Formula & Space group & Case & measured & Theory & Remark & Result \\
\hline
Ni3 Ti5 & Im$\bar{3}$m & - & - & GGA-PBEsol & - & lowest optical phonon at the zone centre (negative if imaginary) 35.04 cm⁻¹ \\
NbPd2Al & P63/mmc & - & - & r²SCAN & - & density of states within about 0.2 eV of the Fermi level 0.652 states/eV per atom \\
Ag5 W1 Zn4 & P4/mmm & - & - & PET-OMat-S (machine-learned potential) & without LO-TO splitting & highest zone-center phonon 173 cm-1 \\
Fe5 Ge1 & P$\bar{3}$m1 & - & - & PET-OMat-S (machine-learned potential) & - & lowest optical phonon at the zone centre (negative if imaginary) 146.1 cm⁻¹ \\
As3 Ge2 P1 Zn2 & Amm2 & - & - & GGA-PBEsol & - & density of states within about 0.4 eV of the Fermi level 0.174 states/eV per atom; energy relative to the C2 order 61.51 meV/atom \\
CuSiF6 & P-1 & - & - & SevenNet-l3i5 (machine-learned potential) & without LO-TO splitting & highest zone-center phonon 745 cm-1 \\
Ar & Im$\bar{3}$m & at a pressure of 2 GPa & Ar (fcc, Fm-3m) at ambient pressure: band gap 14.2 eV & DD-RSH-CAM & - & calculated smallest direct gap 14.54 eV \\
C2 Li2 N2 S1 Se1 & Pm & - & - & SCAN0 & - & calculated smallest direct gap 6.254 eV \\
scheelite-type BaMoO$_{4}$ & - & +3% isotropic strain within the (001) plane & - & r²SCAN & - & energy relative to the unstrained cell 8.681 meV/atom; mean in-plane stress, positive in tension 2.796 GPa \\
Ru7 Sc1 Zr1 & Cm & - & - & SevenNet-l3i5 (machine-learned potential) & - & shear modulus (Hill average) 34.19 GPa; Young's modulus (Hill average) 96.80 GPa; Poisson's ratio (Hill average) 0.415; longitudinal speed of sound in a polycrystal 4.931 km/s; transverse speed of sound in a polycrystal 1.874 km/s; elastic Debye temperature 251.3 K \\
Hf1 S6 Se2 Sn3 & P3m1 & - & - & r2SCAN+rVV10 & - & calculated smallest direct gap 1.175 eV \\
Te4 Ti1 Zr1 & P2/m & -2.4% isotropic strain within the (100) plane & - & rev-vdW-DF2 & doubtful: the average over energy may be far from the value at the Fermi level itself, and can even change the other way & density of states within about 0.2 eV of the Fermi level 0.385 states/eV per atom \\